Simulation summary

rhombohedral Sc₃Zr₅N₈ (R3̄m) | r2SCAN meta-GGA | net spin moment: 0.00 Bohr magnetons per atom
orthorhombic Ca₉CdO₁₀ (Cmmm) | r2SCAN meta-GGA | shear modulus μ: 79 GPa | elastic modulus: 195 GPa
triclinic Ba₂₃PbMo₈O₄₈ (P1̄) | HSEsol | calculated E_gap with SO coupling: 2.66 eV | crystal density: 6.29 g/cm³ | energy above the convex hull of competing phases: 33 meV/atom
monoclinic SrLa₂Cu₂ZnTe₃Se₃ (Cm) | DD-RSH-CAM with spin-orbit coupling | calculated band gap E_g: 2.09 eV
Li4Ba3SrP4 (P-3m1), (01-12) surface | r2SCAN meta-GGA (remark: perhaps lowered by a distortion) | surface energy per unit area: 0.62 J m⁻²
GeSi3 (P-4m2) | HSE06 with spin-orbit coupling | ΔE_g (smallest vertical gap minus band gap, HSE06 with SOC): 0.28 eV | HSE06 band gap reduction due to spin-orbit coupling: 0.04 eV
trigonal ZrGe₂O₆ (P3̄1m) | HSE06 hybrid DFT | calculated band gap E_g: 5.33 eV
Ba2Mg2Pd3Ag12 (R-3m), (10-11) surface | r2SCAN meta-GGA | electron work function: 3.21 eV
triclinic Zn₂Sc₃In₅Sn₂O₁₈ (P1̄), (12̄0)-oriented surface | r2SCAN meta-GGA | surface energy per unit area: 1.13 J m⁻²
monoclinic Cu₂SiS₃ (C2) | r2SCAN meta-GGA | formation enthalpy: -0.52 eV atom⁻¹
β″-MgAl₃ | r2SCAN meta-GGA | shear modulus μ: 43 GPa | elastic modulus: 109 GPa
Sm2AlCrO6 (P21/c) | r2SCAN+U | shear modulus μ: 110 GPa | elastic modulus: 279 GPa
orthorhombic ZrFeSi (Pnma) | DFT (PBEsol) | net spin moment: 0.00 Bohr magnetons per atom
LaPd6ThSe4S4 (P23) | r2SCAN meta-GGA | V/N: 20.7 Å³/atom
θ-aluminum oxide (C2/m) | r2SCAN meta-GGA | elongation of the equilibrium morphology: 1.1 | flatness of the minimum-surface-energy crystal shape: 1.41 | area fraction of the dominant facet family in the Wulff shape: 47 % | average surface energy of the equilibrium crystal shape: 1.05 J m⁻² | nanoparticle formation energy (size 5 nm): -3.197 eV atom⁻¹ | Wadell sphericity of the Wulff polyhedron: 0.81; vs experiment: Al2O3 (phase not stated): mean surface energy = 0.905 J/m² (face)
LiNbO3-type magnesium metastannate | r2SCAN meta-GGA | calculated band gap E_g: 3.18 eV; vs experiment: MgSnO3 (phase not stated): optical gap = 3.38 eV (film, direct allowed, spray-deposited from 1:1 Mg:Sn solution, annealed at 500 C, Tauc plot)
SnS (Pnma), neutral S vacancy, S-rich | HSE06+D3 | defect formation energy: 2.58 eV
Ni2SnAs (Pbcm), (211) surface | r2SCAN meta-GGA | ΔE_ads of undissociated H₂ at the r²SCAN level: -0.17 eV
hexagonal Hf₄B₂Te (P6₃/mmc) | r2SCAN meta-GGA | crystal density: 11.14 g/cm³ | cohesive energy of the solid: 6.33 eV atom⁻¹ | DOS(E_F): 0.404 per eV per atom
trigonal Ti₄Ir₂B₃C₂ (P3̄m1), no spin | r2SCAN meta-GGA | V/N: 10.6 Å³/atom
Zr2Te2I (P-3m1) | r2SCAN+D4 | formation enthalpy: -0.96 eV atom⁻¹
tetragonal BaOs₄Al₄ (P4/nmm) | r2SCAN meta-GGA | V/N: 17.4 Å³/atom
trigonal Ga₅AlSb₅As (P3m1) | r2SCAN+rVV10 | crystal density: 5.34 g/cm³ | energy above the convex hull of competing phases: 37 meV/atom | cohesive energy of the solid: 3.22 eV atom⁻¹
orthorhombic copper indium diselenide (CuInSe₂) (Pmc2₁) | r2SCAN+rVV10 | formation enthalpy: -0.53 eV atom⁻¹; vs experiment: CuInSe2 (I-42d): formation enthalpy = -200 kJ/mol